First-principles data

Compound	Symmetry	Functional	Remark	ΔE_f [eV per atom]
Zr3Ti3Ge2P	#189	r²SCAN+SOC	-	-1.02
BeMgSe2	#115	PBEsol	-	-0.94
In3AsS2Se4	#8	r²SCAN+D3(BJ)	-	-0.58
Hf3NiN	#63	PBEsol	-	-1.07
Pt3Cd	#187	PBEsol	-	-0.07
RhAl3	Pm-3n	LDA	doubtful: it includes the strain energy of another functional's geometry	-0.61
LuInB2O6	#148	PBEsol	-	-2.64
Li6NO5I	#216	RPA@r²SCAN	-	-1.50
Ti2TaSn	#63	PET-OMat-S (machine-learned potential)	-	-0.28
HfTiAg	#129	HSE06	-	-0.04
Ba2ScTaO6	P4/mmm	SOGGA	-	-3.24
LaIn2Ge2	P-3m1	MACE-MPA-0 (machine-learned potential)	-	-0.38
CsRbPdH2	#160	AM05	-	-0.32
Ag2Hg2P2Se5S3	#1	r2SCAN	-	-0.23
ZrTi3Mo6Cr2	#160	PBEsol	-	-0.02
Hf2Nb2VN5	P3m1	r2SCAN	-	-1.33
Y3ScC2Te2	#156	HSE06	doubtful: it includes the strain energy of another functional's geometry	-1.06
Nb4ZrS9Te	P3m1	PET-OMat-S (machine-learned potential)	doubtful: it includes the strain energy of another functional's geometry	-1.02
CeAg2Ga	#225	PBEsol+D3	-	-0.21
TaTiRu10	#44	PBEsol	-	-0.10
NbPt3	#123	HSE06	doubtful: it includes the strain energy of another functional's geometry	-0.53
KBaSb	F-43m	RPA@r²SCAN	-	-0.92
MgHgTe2	#8	r2SCAN	-	-0.62
NaAgCaSnS4	#82	r2SCAN	-	-1.05